{"compound": "Au8Ge", "space_group": "I4/mmm", "system": "neutral Ge-on-Au antisite (next to 11 Au and 1 Ge), 27-atom cell", "method": "BEEF-vdW", "DOS near EF (about ±0.4 eV) [states/eV per atom]": 0.328}
{"compound": "Pt3NiAl4", "space_group": "P4/mmm", "method": "r2SCAN+rVV10", "DOS near EF (about ±0.4 eV) [states/eV per atom]": 0.376}
{"compound": "MgMn2Pd5", "space_group": "C2/m", "system": "Ag atom occupying a Pd lattice site (next to 2 Mg, 4 Mn and 6 Pd), on 1 of 20 sublattice sites", "method": "DFT-HSE06", "DOS near EF (about ±0.4 eV) [states/eV per atom]": 0.237, "spin polarization around the Fermi energy [%]": 0.85, "net μ_spin per cell [μB]": 0.106, "highest spin magnetic moment among all atomic sites [μB]": 4.437}
{"compound": "Fe2CoSn3", "space_group": "Cmmm", "method": "DFT-PBEsol", "DOS near EF (about ±0.4 eV) [states/eV per atom]": 0.888, "spin polarization around the Fermi energy [%]": -42.94, "highest spin magnetic moment among all atomic sites [μB]": 1.495}
{"compound": "Cr2Ru", "space_group": "Fd-3m", "method": "WC", "DOS near EF (about ±0.4 eV) [states/eV per atom]": 0.820}
{"compound": "Pt4Ni3Cu9", "space_group": "Amm2", "system": "neutral missing Ni atom (next to 7 Cu, 1 Ni and 4 Pt), 32 atoms/cell", "method": "r2SCAN+rVV10", "DOS near EF (about ±0.4 eV) [states/eV per atom]": 0.594, "spin polarization around the Fermi energy [%]": -32.74, "net μ_spin per cell [μB]": 5.334, "highest spin magnetic moment among all atomic sites [μB]": 0.890}
{"compound": "beta-W-type Nb3In", "system": "Bi atom occupying a Nb lattice site, on 1 of 24 sublattice sites", "method": "DFT-PBEsol", "DOS near EF (about ±0.4 eV) [states/eV per atom]": 1.053}
{"compound": "WHg2TlF6", "space_group": "Immm", "system": "O substituting for F (site 1 of 2), 1 in 18", "method": "r2SCAN+SOC", "DOS near EF (about ±0.4 eV) [states/eV per atom]": 0.485}